When an isolated slab with 8 metal-atom layers built from bulk ferroelectric Pca21 HfO2 in the (011) orientation (polar axis c, with 1 HF taken up on each face per 37 Å² cell) is calculated with r2SCAN+rVV10 (remark: not checked against measurements; it may have no barrier to the lower form; only metastable), the mean bond length of F bound to 1 cation (at the polarization's negative face) is 1.91 Å, the mean Bader charge of F bound to 1 cation (at the polarization's negative face) is -0.69 e, the mean bond length of O bound to 2 cations (at the polarization's negative face) is 2.01 Å, the mean Bader charge of O bound to 2 cations (at the polarization's negative face) is -1.26 e, the mean bond length of O bound to 3 cations (at the polarization's negative face) is 2.08 Å and the mean Bader charge of O bound to 3 cations (at the polarization's negative face) is -1.29 e.
When a freestanding (100)-oriented tetragonal ZrO2 (P42/nmc) thin film with a thickness of 8 cation layers (indexed on a 3.6 × 3.6 × 5.2 Å cell, with 3 × (O replaced by 2 F) on each face per 37 Å² cell) is calculated with r2SCAN+rVV10 (remark: not checked against measurements; it may have no barrier to the lower form; only metastable), the mean bond length of F bound to 1 cation (at the face with the higher vacuum level) is 1.89 Å, the mean Bader charge of F bound to 1 cation (at the face with the higher vacuum level) is -0.66 e, the mean bond length of F bound to 3 cations (at the face with the higher vacuum level) is 2.30 Å, the mean Bader charge of F bound to 3 cations (at the face with the higher vacuum level) is -0.79 e, the mean bond length of O bound to 3 cations (at the face with the higher vacuum level) is 2.09 Å and the mean Bader charge of O bound to 3 cations (at the face with the higher vacuum level) is -1.27 e.